At the r²SCAN level, AgCuHgSnS4 (I-4) shows a density of 5.61 g/cm³, an energy above competing phases of 2 meV/atom and a cohesive energy of 3.14 eV/atom.
At the r²SCAN level, Sr6MnO8 (Fm-3m, No. 225) shows a density of 4.72 g/cm³, an energy above competing phases of 104 meV/atom and a cohesive energy of 5.23 eV/atom.
According to r²SCAN, CrGa4 (Im-3m, No. 229) has a density of 6.26 g/cm³, an energy above competing phases of -49 meV/atom, a cohesive energy of 3.07 eV/atom and a states at Fermi level of 0.08 per eV per atom.
At the r²SCAN level, Mg14AlBi (P-6m2, No. 187) shows a density of 2.66 g/cm³, an energy above competing phases of 47 meV/atom, a cohesive energy of 1.87 eV/atom and a states at Fermi level of 0.35 per eV per atom.
According to r²SCAN, BaCu2SnS4 (P3121, No. 152) has a density of 4.58 g/cm³, an energy above competing phases of -14 meV/atom and a cohesive energy of 4.08 eV/atom. Experiment gives BaCu2SnS4 (trigonal, P31) a density of 4.532 g/cm³ (directly measured density).
According to r²SCAN, Co2ZrSn (P4/mmm, No. 123) has a density of 8.43 g/cm³, an energy above competing phases of 227 meV/atom, a cohesive energy of 4.77 eV/atom and a states at Fermi level of 0.15 per eV per atom. In experiments on Co2ZrSn (AlCu2Mn type, Fm-3m), the density is 8.99 g/cm³ (X-ray density).
At the r²SCAN level, CeNiCuGe2 (P4/nmm, No. 129) shows a density of 8.01 g/cm³, an energy above competing phases of -15 meV/atom, a cohesive energy of 4.71 eV/atom and a states at Fermi level of 0.63 per eV per atom.
At the r²SCAN level, Ba8Nb7ReO28 (Cm) shows a density of 4.48 g/cm³, an energy above competing phases of 114 meV/atom and a cohesive energy of 6.34 eV/atom.
At the r²SCAN+U level, CaLaCrMoO6 (Pc, No. 7) shows a density of 5.87 g/cm³ and an energy above competing phases of 19 meV/atom.
According to r²SCANh, Pr2PdO4 (Cmce, No. 64) has a density of 7.29 g/cm³.
According to r²SCAN, ZnAl2S4 (Fd-3m, No. 227) has a density of 3.27 g/cm³, an energy above competing phases of -27 meV/atom and a cohesive energy of 4.12 eV/atom. Experiment gives it a density of 3.3 g/cm³ (spinel, experimental density).
According to r²SCAN+rVV10, Ni4InSb12 (Im-3, No. 204) has a density of 7.68 g/cm³, an energy above competing phases of 54 meV/atom, a cohesive energy of 3.37 eV/atom and a states at Fermi level of 0.57 per eV per atom.